Calculated properties

At the PBEsol level, a (10$\bar{1}$0) slab of Be$_3$ZnCd$_2$Se$_3$Te$_3$ [P31m] (t$_{film}$ = 12.2 Å) shows an ionization energy of 5.43 eV.